Computed values

When (benzene)(1,3-cyclohexadiene)ruthenium adsorbed on a full inhibitor layer of acetylacetone (enol) (bound by Hacac + NH2* → C5H7O2* + NH3; 3.4 per nm²), less one molecule per cell, on a-Si$_3$N$_4$ with an areal density of 4.3 per nm² for NH$_2$ and 4.3 per nm² for NH (simulation cell cross-section 1.16 nm²) is calculated with transition-state theory on HSE06-D3(BJ)//r²SCAN+rVV10 (remark: not checked against measurements; one patch of a glass that a learned potential made; the slab has a lower form; with estimated vibrations), the Arrhenius E$_{des}$ for intact molecular desorption at 250 °C is 0.53 eV, the log10(k$_{des}$/s⁻¹) for molecular desorption at 150 °C is 11.6 and the log10(k$_{des}$/s⁻¹) for molecular desorption at 250 °C is 12.8. When the tin–tellurium neutral-atom pair in isolation (spin treatment: unrestricted, state: lowest found) is calculated with scalar-relativistic r²SCAN, the net number of unpaired spins at a separation of 0.9 Å is 0.00, the net number of unpaired spins at a separation of 1 Å is 0.00, the net number of unpaired spins at a separation of 1.1 Å is 0.00, the net number of unpaired spins at a separation of 1.2 Å is 0.00, the net number of unpaired spins at a separation of 1.3 Å is 0.00 and the net number of unpaired spins at a separation of 1.4 Å is 0.00. We ran r²SCAN+rVV10 on rock-salt AlN co-doped with 8.33 at.% Mg and 8.33 at.% Hf (cation basis) (unstressed, disorder represented by a single Al$_{40}$Mg$_4$Hf$_4$N$_{48}$ quasirandom cell) and found that its average Bader charge per Al atom is 2.54 e, its average Bader charge per Hf atom is 2.40 e, its average Bader charge per Mg atom is 1.71 e and its average Bader charge per N atom is -2.46 e. When Si-Ge bond breaking by H2O in the water-solvated SiH(GeH$_3$)F-GeH$_3$ cluster model of SiGe (3 additional explicit water molecules, pure water, associative mechanism) is calculated with PBE0-D3(BJ)/SMD//B3LYP-D4 (remark: this method missed its lab check), the reactant-complex free energy at 25 °C, referenced to the free reactants is 23.7 kJ/mol, the relative Gibbs energy of intermediate 1 (adduct, 25 °C, separated reactants = 0) is 64.9 kJ/mol, the Gibbs free energy change ΔG on going from the separated reactants to the second TS (Si–Ge scission) at 25 °C is 72.9 kJ/mol, the free energy of intermediate 2, with the bond cleaved and a new group on the centre, relative to the isolated reactants at 25 °C is 65.3 kJ/mol and the relative free energy of the product complex (PC) at 25 °C, with the sum of the isolated reactants set to zero is -58.3 kJ/mol. When interstitial Co in wurtzite AlN in P63mc is calculated with r²SCAN with HSE06 band edges (remark: a lower state may be missing; such peaks were too low in GaN), the emission peak energy for radiative hole capture in charge state 0 is 2.85 eV. We ran RPBE on rescaled r²SCAN geometries on the H-N pair (interstitial H and interstitial N) in cubic Ta in Im$\bar{3}$m, #229 (3.74 Å pair in a 108-site cell, first shells of 4 Ta for H and 6 Ta for N, 1 host atom common to both) (remark: not checked against measurements) and found that its binding energy (positive for attraction) is 0.026 eV. When a-InGaZnO (In:Ga:Zn = 2:2:1) with one O atom replaced by Cl is calculated with DD-PBE0 (remark: a learned potential made the glass; not checked against measurements; some of its traps are shallow in r2SCAN, and may ionise in a larger cell), the standard deviation among sites of the thermodynamic charge transition level (+1/-1) is 0.24 eV. When Ru deposition on an Ru(0001) substrate by thermal ALD with sequential exposures to Ru(MeNC(Me)NMe)2(CO)$_2$ and B$_2$H$_6$ (doses: 10 Pa for 2 s then 100 Pa for 10 s, with 5 s purges, Me-amd: N,N'-dimethylacetamidinate) is calculated with a mean-field microkinetic model on rev-vdW-DF2 (worse than guessing on published processes) (remark: this model missed its lab check; the model has no sink for the precursor's carbon, so any that stays limits growth; no growth of Ru, with solid BN favoured; that may be false, as this functional puts deposition too far uphill), the net Ru GPC at 100 °C is 0.00 atoms/nm². We ran r²SCAN+rVV10 on one H2 molecule in ZrO$_2$ glass (at rest in the deepest energy well of a single cell, centered 2.45 Å from the closest atom of the undisturbed matrix, with a closest contact of 2.38 Å between H and O) (remark: a learned potential made the glass; for the intact gas, which may also react with the glass) and found that its highest harmonic vibrational wavenumber of the guest in the rigid glass is 4290 cm^-1, its ω$_{harm}$ of the guest (2nd highest mode, fixed host) is 620 cm^-1, its 3rd highest guest harmonic frequency in the frozen-host approximation is 560 cm^-1, its 4th highest harmonic frequency of the guest (host atoms fixed) is 480 cm^-1, its 5th highest harmonic frequency of the guest (host atoms fixed) is 410 cm^-1 and its 6th highest harmonic frequency of the guest (host atoms fixed) is 280 cm^-1. We ran ωB97M-V/SMD//B3LYP-D4 with no outer waters on [Fe(C$_2$H$_5$N$_4$)(OH)(H$_2$O)$_4$]3+ (solvent: water) (octahedral, sextet, ligand bound by 1 ring N, protonated at ring N ×2; ligand, in any protonation state: 3-amino-1,2,4-triazole) and found that its intrinsic atomic orbital partial charge on iron is 1.90 e, its intrinsic atomic orbital charge on the 3-amino-1,2,4-triazole ligand is 1.11 e, its average net charge per water ligand from IAO population analysis is 0.13 e, its IAO partial charge of the OH ligand is -0.52 e, its most positive IAO partial charge among the hydrogen atoms is 0.449 e and its unpaired spin population on the Fe atom is 4.30. When direct dissociation of SiC* to adsorbed C and adsorbed Si over Rh(211) is calculated with harmonic transition-state theory on optB88-vdW//rev-vdW-DF2 (remark: the same calculation in rev-vdW-DF2 missed its lab check on barriers), the 200 °C forward rate constant, log10(k/s⁻¹) is 8.7, the 300 °C forward rate constant, log10(k/s⁻¹) is 9.5, the 400 °C forward rate constant, log10(k/s⁻¹) is 10.1 and the log10 k$_b$ (s⁻¹ per site, unit coverages) at 300 °C is 1.2. When Co(iPr-amd)2 adsorbed on Al/Co-terminated CoAl(110) (iPr-amd: N,N'-diisopropylacetamidinate) is calculated with optB88-vdW//rev-vdW-DF2 (remark: the same calculation in rev-vdW-DF2 missed its lab check on binding energies; the program warned about an electronic state), the harmonic ΔG$_{ads}$ at 200 °C, 10 Pa is -1.30 eV, the harmonic ΔG$_{ads}$ at 300 °C, 10 Pa is -0.95 eV and the harmonic ΔG$_{ads}$ at 400 °C, 10 Pa is -0.60 eV. When Hf$_{0.5}$Zr$_{0.5}$O$_2$:Gd (Pca2₁, 12.5% cation-site substitution, 3.12% of O sites vacant for charge balance) ((111) layer strained biaxially by 0%, random alloy modelled by a single Hf$_{14}$Zr$_{14}$Gd$_4$O$_{62}$ SQS, no domain walls, long axis as 1 and polarization direction as 3, fluorite taken as the nonpolar reference) is calculated with PBEsol (remark: not checked against measurements), the out-of-plane d$_{33}$,f of a substrate-clamped film is -0.07 pm/V. We ran a collision-limit estimate on ωB97M(2)//PBE0-D3(BJ) on the gas-phase reaction GaMe2(NEtMe) → GaMe(NEtMe) + Me (remark: not checked against measurements) and found that its upper-limit estimate of log10(k$_∞$ / s⁻¹) at T = 200 °C is -18.1, its upper-limit estimate of log10(k$_∞$ / s⁻¹) at T = 300 °C is -11.8 and its upper-limit estimate of log10(k$_∞$ / s⁻¹) at T = 400 °C is -7.3. When the reaction O-[C4H12NSi]* + Ti(NMe2)4 → O-Ti(NMe2)3* + [C4H12NSi]NMe2* (Ti(NMe2)4 = tetrakis(dimethylamido)titanium) at a full inhibitor layer of bis(dimethylamino)dimethylsilane (bound by SiMe2(NMe2)2 + H* → SiC4H12N* + C2H7N; 2.0 per nm²), less one molecule per cell, on amorphous TiO2 with 4.1 OH per nm² (1.46 nm² cell, gas at 10 Pa) is calculated with transition-state theory on rev-vdW-DF2//r²SCAN+rVV10 (remark: not checked against measurements; from a constrained structure, not a true saddle; one patch of a glass that a learned potential made; the true top may be higher; with estimated vibrations), the log k (base 10, k in s⁻¹) for the surface reaction from the adsorbed state at 250 °C is -4.6. We ran r2SCAN on In2O3 (Ia-3) with H on 2.08% of the O sites (9.5×10²⁰ cm⁻³) (periodic array of neutral dopants, at the undoped r2SCAN lattice, no spin-orbit coupling) (remark: not checked against measurements) and found that its scattering potential of the dopant for conduction electrons (product of cell volume and r.m.s. matrix element, wave vector change 0.62 Å⁻¹, 1.21 eV from the band edge) is 170 eV Å³. We ran r2SCAN on the metal atom (of those within 4 Å) whose 1s level changes most at interstitial H (charge +1) in amorphous multicomponent oxide with In, Ga and Zn cations in a mole ratio of 1:1:2 (remark: such values missed their lab check, which had only other elements; a learned potential made the glass; some sites include a lasting rearrangement of the glass) and found that its 4-site mean of the magnitude of C_Q = eQV_zz/h for In-115 where the atom in question is In is 175 MHz, its minimum magnitude of the ¹¹⁵In quadrupolar coupling constant C_Q over 4 In sites is 112 MHz, its largest absolute ¹¹⁵In quadrupole coupling constant C_Q among 4 sites where the atom is In is 228 MHz and its spread (1 s.d.) in the absolute value of the nuclear quadrupole coupling constant C_Q of ¹¹⁵In among 4 sites where the atom is indium is 58 MHz. We ran ωB97M-V/C-PCM//B3LYP-D4 on the aqueous cleavage of the Ti-N bond of Ti(OH)3-NHTi(OH)3 (a cluster model of the oxidised surface of a nitride of Ti) by Cl⁻ (3 further explicit waters, etchant at 1 mol/L, a path on which the metal first binds the new group) (remark: this method missed its lab check; includes the metal's uptake of water; the metal may hold too few waters; forms with a further bridge, which can be much lower, were left out) and found that its reactant-complex free energy at 25 °C, referenced to the free reactants is -23.0 kJ/mol, its relative Gibbs energy of TS1 (Ti-Cl formation, 25 °C, separated reactants taken as zero) is 27.6 kJ/mol, its free energy of intermediate 1 (bond not yet cleaved, new ligand other than water bound to the metal) at 25 °C with respect to the separated reactants is 8.6 kJ/mol, its free energy of the second transition state (2 hydrogen transfers) with respect to the isolated reactants at 25 °C is 95.3 kJ/mol, its Gibbs free energy of the second intermediate (bond intact, new non-water ligand on the metal) relative to the separated reactants at 25 °C is -19.1 kJ/mol and its ΔG(separated reactants → Ti-N cleavage TS3) at 25 °C is -3.5 kJ/mol. We ran r²SCAN-D4//PBE0-D3(BJ) on the gas-phase reaction SeMe2 → SeMe + Me and found that its DH_298 (bond dissociation enthalpy) is 241.9 kJ/mol. We ran r2SCAN on a H interstitial defect ($\mathrm{H_{i}}$) in c-Si (minimum-energy configuration at every charge state) and found that its (+1/−1) defect level above the top of the valence band is 0.55 eV, its pressure coefficient of ε(+1/-1) − E$_V$ is -28 meV/GPa and its d(E$_C$ − E$_T$)/dp, +1/-1 level is 10 meV/GPa. When Ce-doped antipolar orthorhombic Pbca ZrO$_2$ with 6.25% of the cation sites occupied by Ce (epitaxially strained to the (111) plane of the polar phase at -2% biaxial strain, in its own lowest-energy orientation, single Zr$_{30}$Ce$_2$O$_{64}$ SQS) is calculated with r2SCAN (remark: not checked against measurements), the relative energy with respect to the ferroelectric Pca2_1 film is -8.3 meV per formula unit. When an O atom (neighbours Ga at 1.81 Å (which has 3 O), Ga at 1.86 Å (4 O), In at 2.23 Å (6 O); 3.09 Å from the defect) at an O vacancy (charge +1; the missing O was bonded to 2 In and 2 Ga; nearest metals Ga at 1.9 Å, In at 2.0 Å, In at 2.6 Å, Ga at 2.7 Å and Zn at 3.0 Å) in amorphous multicomponent oxide with In, Ga and Zn cations in a mole ratio of 2:3:1 is calculated with LAK on r²SCAN geometries (remark: a learned potential made the glass; this form is never the stable one in HSE06), the s-projected atomic spin population (PAW sphere) is 0.006 electrons and the p-orbital spin population in the atom's PAW sphere is 0.085 electrons. We ran PBE0-D3(BJ) on r²SCAN+rVV10 geometries on one N2 molecule in amorphous silicon oxycarbide with 9% C and no H (modelled as Si42C10O64) (at one cell's bottleneck, in a ring of 6 Si, 1 C and 5 O atoms, centred 1.73 Å from the nearest atom of the undisturbed glass, closest contact N to O 2.29 Å) (remark: not checked against measurements; the glass is a bond-switching model; for the intact gas, which may also react with the glass) and found that its bottleneck energy of the easiest permeation path through the glass, relative to the permeant in vacuum is 2.85 eV and its diffusion barrier (highest point on the lowest-barrier path through the glass, relative to the lowest-energy site) is 3.18 eV. We ran r²SCAN+rVV10 on the band of the antisymmetric C-H stretch of CH3 bonded to Si (the lower in wavenumber of 2 such; 2 modes per cell) at the reacting site after the step SiMe3(NMe2) → SiMe3* + NMe2* on bare (0001) surface of α-Al$_2$O$_3$ (supercell cross-section 1.4 nm²) (remark: not checked against measurements; the product may have lower forms) and found that its per-cell infrared absorption intensity for light polarized normal to the surface is 7.4 km/mol. When a free-standing 0.82 nm thick (110) film of RuSi in Pm-3m (4 atomic layers, 300 K, current along [1-10]) is calculated with r2SCAN (remark: not checked against measurements), the Sharvin conductance per unit width is 6.65 G₀/nm, the ballistic conductance per unit area is 0.625 ×10¹⁵ S/m², the ballistic conductance per unit area relative to bulk is 1.45 and the bulk-normalized conductivity (CRTA, same τ as bulk) is 0.862. We ran rev-vdW-DF2//r²SCAN+rVV10 on the reaction SiH2Cl2 → SiH2Cl* + Cl* (dissociative adsorption) on bare W(110) (1.13 nm² cell) (remark: not checked against measurements) and found that its adsorption energy before reaction, E(adsorbed) − E(separated) is -2.71 eV and its E(product) − E(separated reactants) is -3.44 eV. When the gas-phase dissociative ionization e⁻ + GaMe2(OSiMe3) → GaMe2⁺ + OSiMe3 + 2 e⁻ is calculated with B2GP-PLYP-D3(BJ)//ωB97X-D3(BJ) (remark: not checked against measurements), the thermodynamic energy threshold E$_{thr}$ at 0 K is 10.86 eV. We ran RPBE ΔSCF on r²SCAN+rVV10 geometries on a C atom (bonded to 2 O and C) of intact adsorbed acetic acid on pristine NiAl (110) facet (coverage = 1.08/nm2) (remark: its lab check passed, but had no case like this; at best metastable, as a reacted form is lower) and found that its BE(C 1s) relative to the Fermi edge with single-line experimental calibration is 287.60 eV. When the reaction Ir(CH2CHCH2)(CO)3* + H* → Ir(CO)3* + CH3CHCH2* on Si-terminated IrSi(011) (axes b < a < c) is calculated with rev-vdW-DF2 (remark: this method missed its lab check; a much lower path may exist; DFT didn't follow the whole path), the ΔE‡ from the separately adsorbed reactants is 1.71 eV. We ran HSE06 on r²SCAN geometries on vacancy-mediated Ti diffusion in cubic HfN in Fm$\bar{3}$m, #225 (substituting for Hf, as a complex with a vacant Hf site) (remark: not checked against measurements; a hybrid on so coarse a k-mesh is unreliable in a metal; activation energies built on it missed their lab check) and found that its 3D migration barrier is 4.23 eV. We ran r2SCAN on the Si–O complex ($\mathrm{Si_{Hf}}$–$\mathrm{O_{i}}$) in m-HfO$_2$ (charge -2, at a 3-fold site of O, C1 symmetry, atom: the defect's O, with 3 Hf and 3 O as neighbours) and found that its largest principal self-force constant with all other atoms frozen is 22.0 eV/Å², its intermediate principal value of the onsite force-constant tensor Φ$_{ii}$ (all other atoms clamped) is 16.2 eV/Å² and its on-site IFC (softest axis, other atoms fixed) is 7.33 eV/Å². We ran rev-vdW-DF2 on C$_2$H$_5$ adsorbed on Mo(110) (cell cross-section 1.12 nm^2) and found that its φ (coverage 0.9 nm⁻²) is 4.29 eV, its q$_{Bader}$ per adsorbate (average, 0.9 nm⁻²) is -0.49 e, its φ (coverage 1.8 nm⁻²) is 3.85 eV, its q$_{Bader}$ per adsorbate (average, 1.8 nm⁻²) is -0.51 e, its φ (coverage 2.7 nm⁻²) is 3.49 eV and its q$_{Bader}$ per adsorbate (average, 2.7 nm⁻²) is -0.53 e.